Simulation summary

At the PBEsol+DMFT level, FeIr2Pd (R3m, #160) shows a maximum dynamically screened moment of a d shell in the paramagnetic state of 1.308 Bohr magnetons, a maximum equal-time d-shell moment of 2.188 Bohr magnetons and an effective mass enhancement of 1.896.

At the PBEsol+DMFT level, the point defect Pb_Cr (site 1 of 2) in MnCr2GeTe6 (R3, #146) (1 in every 6 substituted) shows a maximum dynamically screened moment of a d shell in the paramagnetic state of 3.325 Bohr magnetons and a maximum equal-time d-shell moment of 3.560 Bohr magnetons.

According to PBEsol+DMFT, Hf2VC3 (I4/mmm, #139) has a maximum dynamically screened moment of a d shell in the paramagnetic state of 0.182 Bohr magnetons, a maximum equal-time d-shell moment of 1.745 Bohr magnetons and an effective mass enhancement of 1.141.

At the PBEsol+DMFT level, Fe5W3B8 (C2, #5) shows a maximum dynamically screened moment of a d shell in the paramagnetic state of 1.165 Bohr magnetons, a maximum equal-time d-shell moment of 1.993 Bohr magnetons and an effective mass enhancement of 2.700.

According to PBEsol+DMFT, the point defect Cd_Sn in MnCo2Sn (Fm-3m, #225) (12.5% Cd-doped) has a maximum dynamically screened moment of a d shell in the paramagnetic state of 3.512 Bohr magnetons and a maximum equal-time d-shell moment of 3.669 Bohr magnetons.

According to PBEsol+DMFT, zeta phase FeZn13 has a maximum dynamically screened moment of a d shell in the paramagnetic state of 0.320 Bohr magnetons and a maximum equal-time d-shell moment of 1.639 Bohr magnetons.

According to PBEsol+DMFT, the (311) face of L12 Fe3Pt (film 4.4 angstroms in thickness) has a maximum dynamically screened moment of a d shell in the paramagnetic state of 2.795 Bohr magnetons and a maximum equal-time d-shell moment of 2.933 Bohr magnetons.

According to PBEsol+DMFT, the point defect Ti_V in TaNb4VN6 (R3, #146) (1 in every 4 substituted) has a maximum dynamically screened moment of a d shell in the paramagnetic state of 0.146 Bohr magnetons and a maximum equal-time d-shell moment of 1.674 Bohr magnetons.

According to PBEsol+DMFT, an isolated sheet of VSnPt2Se8 (C2/m, #12) (N = 2 layers) has a maximum dynamically screened moment of a d shell in the paramagnetic state of 1.264 Bohr magnetons, a maximum equal-time d-shell moment of 2.046 Bohr magnetons and an effective mass enhancement of 2.734.

At the PBEsol+DMFT level, HfFe2Al (P4/mmm, #123) shows a maximum dynamically screened moment of a d shell in the paramagnetic state of 0.443 Bohr magnetons and a maximum equal-time d-shell moment of 1.717 Bohr magnetons.

According to PBEsol+DMFT, the neutral point defect V_Mn in HMnOCl (Cmc21, #36) (32 atoms/cell) has a maximum dynamically screened moment of a d shell in the paramagnetic state of 4.873 Bohr magnetons and a maximum equal-time d-shell moment of 4.886 Bohr magnetons.

At the PBEsol+DMFT level, AlB2-type VB2 (P6/mmm) shows a maximum dynamically screened moment of a d shell in the paramagnetic state of 0.137 Bohr magnetons and a maximum equal-time d-shell moment of 1.758 Bohr magnetons.

According to PBEsol+DMFT, the point defect Ru_Ni in LaNiO3 (R-3c, #167) (12.5% Ru-doped) has a maximum dynamically screened moment of a d shell in the paramagnetic state of 2.465 Bohr magnetons and a maximum equal-time d-shell moment of 2.754 Bohr magnetons.

According to PBEsol+DMFT, ilmenite-type ZnTiO3 (R-3) has a maximum dynamically screened moment of a d shell in the paramagnetic state of 0.034 Bohr magnetons and a maximum equal-time d-shell moment of 1.172 Bohr magnetons.

At the PBEsol+DMFT level, the (010) face of Y2Fe2CSn2 (C2/m, #12) (film 6.1 angstroms in thickness) shows a maximum dynamically screened moment of a d shell in the paramagnetic state of 1.251 Bohr magnetons, a maximum equal-time d-shell moment of 2.015 Bohr magnetons and an effective mass enhancement of 2.356.

At the PBEsol+DMFT level, MgRh2In (Fm-3m, #225) shows a maximum dynamically screened moment of a d shell in the paramagnetic state of 0.047 Bohr magnetons, a maximum equal-time d-shell moment of 1.085 Bohr magnetons and an effective mass enhancement of 1.141.